- YPtSn (F4̄3m, cubic): PBEsol D(E) averaged from about 0.4 eV below to about 0.4 eV above EF 0.925 states/eV per atom, G_VRH 32.72 GPa, Young's modulus E in the Hill approximation 88.89 GPa, stiffness matrix element C11 167.9 GPa, stiffness matrix element C12 72.78 GPa, stiffness matrix element C44 25.37 GPa
- CrNbS₄ (P6̄m2, hexagonal): optB88-vdW (remark: doubtful: a missing or small moment may come from starting with too little spin, or none) D(E) averaged from about 0.4 eV below to about 0.4 eV above EF 0.511 states/eV per atom